Simulation summary

When Mo-site Co paired with a neighbouring S vacancy in free-standing ML 2H-MoS2 is calculated with HSE (remark: such sites, shapes and spins missed their lab check), the Co–S bond length to the nearest neighbor (q = -1) is 2.20 Å, the Q_B(Co) at q = -1 is 0.58 e, the net spin magnetic moment (q = -2) is 1 μB, the Co–S bond length to the nearest neighbor (q = -2) is 2.08 Å and the Q_B(Co) at q = -2 is 0.56 e.